First-principles data

When an excess carbon atom in a-Ir45Ta55 (in one cell, at the highest saddle of the easiest endless path, with nearby atoms Ir 1.99, Ta 2.07, Ta 2.22, Ta 2.24, Ta 2.45 Å away) is calculated with r2SCAN (remark: a learned potential made the glass; no mode is imaginary here, as the unstable one also moves the host), the lowest of the three local vibrational mode (LVM) frequencies of C in the frozen host is 218 cm^-1, the partial-Hessian vibrational frequency (only the C atom displaced, middle of three modes) is 506 cm^-1 and the frequency of the highest of three localized C vibrations with the host held fixed is 716 cm^-1.
We ran r2SCAN on an excess carbon atom in a-Ti42C17N41 (in one cell, at the most stable site, with nearby atoms C 1.41, C 1.45, Ti 2.05, Ti 2.57 Å away) (remark: a most stable site has a host atom moved to another place, and a lower one may have been missed; a learned potential made the glass) and found that its lowest of the three local vibrational mode (LVM) frequencies of C in the frozen host is 348 cm^-1, its partial-Hessian vibrational frequency (only the C atom displaced, middle of three modes) is 670 cm^-1 and its frequency of the highest of three localized C vibrations with the host held fixed is 1038 cm^-1.
We ran rev-vdW-DF2 on C adsorbed on Ru(10-11) (1.5 C atoms per nm², energetically preferred site) and found that its smallest of the three carbon vibration frequencies in the rigid-lattice approximation is 350 cm^-1, its intermediate frequency among the three frozen-host vibrational modes of the carbon atom is 526 cm^-1 and its frequency ν of the stiffest of the three localized C modes with the host held fixed is 544 cm^-1.
We ran rev-vdW-DF2 on C at a subsurface interstitial site of the Si/Ti-terminated TiSi(210) surface (axes b < c < a, 1.0 C atoms/nm², most stable site 2.15 to 4.3 Å deep) and found that its smallest of the three carbon vibration frequencies in the rigid-lattice approximation is 367 cm^-1, its intermediate frequency among the three frozen-host vibrational modes of the carbon atom is 626 cm^-1 and its frequency ν of the stiffest of the three localized C modes with the host held fixed is 669 cm^-1.